r²SCAN predicts that YMgRu in P-62m has an yttrium electric field gradient (Vzz) of 1.75 ×10²¹ V/m², a η of the EFG at Y of 0.38, a magnesium electric field gradient (Vzz) of -0.77 ×10²¹ V/m², a η of the EFG at Mg of 0.09, an absolute value of the nuclear quadrupole coupling constant of magnesium of 3.70 MHz and a highest zero-field quadrupole resonance frequency of the Mg nuclei of 1.11 MHz.